Silicon at an interstitial site in cubic diamond (C) (in the lowest form on its migration path) was studied in HSE06 hybrid DFT (remark: the same calculation in r2SCAN missed its lab check), where its V_rel (q = 0) equals 19.0 Å³.
Within DD-r2SCAN, F on O's site next to a vacancy of Si in HfSiO4 in I41/amd (in its lowest form at each charge) (remark: not checked against measurements) is found to have a defect relaxation volume in charge state -3 at EF = E_VBM of 9.2 Å³, a relaxation volume in charge state -3 with the Fermi level at the conduction band minimum of -2.5 Å³, a change in formation energy per unit tensile biaxial strain in the (001) plane for charge state -3 with the Fermi level at the valence band maximum of -125 meV/%, a dE_f/dε for uniaxial stress ∥ [100] (ε > 0 in tension, q = -3, EF = E_VBM, min. over orientations) of -71 meV/% and a max. dE_f/dε over orientations (uniaxial stress ∥ [100], tensile ε > 0, q = -3, EF = E_VBM) of -47 meV/%.
Within HSEsol, a titanium-for-gallium substitution in wurtzite GaN (in its lowest form at each charge) (remark: not checked against measurements) is found to have a defect relaxation volume in charge state +1 at EF = E_VBM of 1.7 Å³, a relaxation volume in charge state +1 with the Fermi level at the conduction band minimum of 7.6 Å³, a change in formation energy per unit tensile biaxial strain in the (001) plane for charge state +1 with the Fermi level at the valence band maximum of -83 meV/% and a ∂E_form/∂ε for [100] uniaxial loading with free lateral relaxation, tensile strain positive, charge +1, Fermi energy at the VBM of -28 meV/%.
Within RPBE, a molybdenum-for-aluminum substitution in θ-CuAl2 in I4/mcm (remark: not checked against measurements) is found to have a defect relaxation volume of -3.6 Å³, a formation energy sensitivity to equibiaxial tensile strain in the (001) plane, ∂E_form/∂ε of -2 meV/% and a slope of defect formation energy vs. axial tensile strain, uniaxial stress in the [100] direction of -1 meV/%.
A vacancy of In next to interstitial H in bixbyite In2O3 in Ia-3 (in its lowest form at each charge) was studied in HSE06 hybrid DFT (remark: not checked against measurements), where its defect relaxation volume in charge state -2 at EF = E_VBM equals 3.4 Å³, its relaxation volume in charge state -2 with the Fermi level at the conduction band minimum equals -8.5 Å³, its lower bound over defect orientations of the formation energy change per unit tensile biaxial strain in the (001) plane, charge -2, Fermi level at VBM equals -76 meV/%, its upper bound over defect orientations of the formation energy change per unit tensile biaxial strain in the (001) plane, charge -2, Fermi level at VBM equals 3 meV/%, its dE_f/dε for uniaxial stress ∥ [110] (ε > 0 in tension, q = -2, EF = E_VBM, min. over orientations) equals -33 meV/% and its max. dE_f/dε over orientations (uniaxial stress ∥ [110], tensile ε > 0, q = -2, EF = E_VBM) equals 30 meV/%.
A substitutional oxygen impurity in diamond-cubic Ge in Fd-3m (in its lowest form at each charge) was studied in HSE06 hybrid DFT, where its defect relaxation volume in charge state -2 at EF = E_VBM equals -8.0 Å³, its relaxation volume in charge state -2 with the Fermi level at the conduction band minimum equals -24.4 Å³, its lower bound over defect orientations of the formation energy change per unit tensile biaxial strain in the (001) plane, charge -2, Fermi level at VBM equals -4 meV/%, its upper bound over defect orientations of the formation energy change per unit tensile biaxial strain in the (001) plane, charge -2, Fermi level at VBM equals 149 meV/%, its dE_f/dε for uniaxial stress ∥ [110] (ε > 0 in tension, q = -2, EF = E_VBM, min. over orientations) equals -4 meV/% and its max. dE_f/dε over orientations (uniaxial stress ∥ [110], tensile ε > 0, q = -2, EF = E_VBM) equals 149 meV/%.
Within HSE06 hybrid DFT, calcium at an interstitial site in monoclinic ZrO2 (in the lowest form on its migration path) (remark: a rival form or path lies close; not checked against measurements) is found to have a defect relaxation volume in charge state +2 at EF = E_VBM of 15.4 Å³ and a relaxation volume in charge state +2 with the Fermi level at the conduction band minimum of 14.2 Å³.
Within r2SCAN meta-GGA, fluorine at an interstitial site in diamond cubic Si in Fd-3m (in its lowest form at each charge) is found to have a defect relaxation volume in charge state -1 at EF = E_VBM of 5.7 Å³, a relaxation volume in charge state -1 with the Fermi level at the conduction band minimum of 8.6 Å³, a change in formation energy per unit tensile biaxial strain in the (001) plane for charge state -1 with the Fermi level at the valence band maximum of -44 meV/% and a ∂E_form/∂ε for [110] uniaxial loading with free lateral relaxation, tensile strain positive, charge -1, Fermi energy at the VBM of -21 meV/%.
Interstitial Ta in 4H-SiC in P63mc (in its lowest form at each charge) was studied in HSE06 hybrid DFT (remark: not checked against measurements), where its defect relaxation volume in charge state +1 at EF = E_VBM equals 18.1 Å³, its relaxation volume in charge state +1 with the Fermi level at the conduction band minimum equals 18.5 Å³, its change in formation energy per unit tensile biaxial strain in the (001) plane for charge state +1 with the Fermi level at the valence band maximum equals -485 meV/%, its dE_f/dε for uniaxial stress ∥ [100] (ε > 0 in tension, q = +1, EF = E_VBM, min. over orientations) equals -196 meV/% and its max. dE_f/dε over orientations (uniaxial stress ∥ [100], tensile ε > 0, q = +1, EF = E_VBM) equals -183 meV/%.
Within r2SCAN meta-GGA, S at a vacancy trap on the Al sublattice of IrAl in Pm-3m (S next to 6 Ir and 2 Al) (remark: the real crystal is probably full of vacancies, unlike this ideal one; rough, from a coarse k-mesh) is found to have a defect relaxation volume of 6.0 Å³.
Interstitial O next to interstitial O in zinc-blende SiGe in F-43m (an ordered alloy, in its lowest form at each charge) was studied in HSE06 hybrid DFT (remark: not checked against measurements), where its V_rel (q = 0) equals 20.7 Å³, its minimum dE_f/dε over defect orientations for biaxial tensile strain in the (001) plane, charge state 0 equals -144 meV/%, its maximum dE_f/dε over defect orientations for biaxial tensile strain in the (001) plane, charge state 0 equals -142 meV/%, its dE_f/dε for uniaxial stress ∥ [110] (ε > 0 in tension, q = 0, min. over orientations) equals -131 meV/% and its rate of change of the formation energy with uniaxial-stress tensile strain along [110], q = 0, highest value over orientations equals -7 meV/%.
The vacancy-nitrogen pair (V_O–N_O) in tetragonal GeO2 (in the lowest form on its migration path) was studied in HSE06 hybrid DFT (remark: a rival form or path lies close; not checked against measurements), where its defect relaxation volume in charge state +1 at EF = E_VBM equals 3.8 Å³ and its relaxation volume in charge state +1 with the Fermi level at the conduction band minimum equals 12.3 Å³.